DFT results

Task: estimate the LAK on r2SCAN geometries result for an In atom (bonded to 6 O at 2.06 to 2.34 Å) in low-density a-InGaZnO4 model with ρ = 5.24 g·cm⁻³ (defect-free, quenched sample 3) (remark: such values missed their lab check, which had only other elements; a learned potential made the glass; the sign means little, as η is near 1).
Answer: ¹¹⁵In quadrupolar coupling constant C_Q 234 MHz